DFT results

r²SCAN+U run on LiCaCu3Ru3O12 (R-3) finished: volume per atom = 10 A^3/atom
r²SCAN+rVV10 run on triclinic Au₂InSe₅Y (P1̄) finished: volume per atom = 27 A^3/atom
DFT-r2SCAN run on orthorhombic MnMoP (Pnma) finished: volume per atom = 13 A^3/atom
DFT-r2SCAN run on monoclinic CuMoSi₂ (C2/m) finished: volume per atom = 13 A^3/atom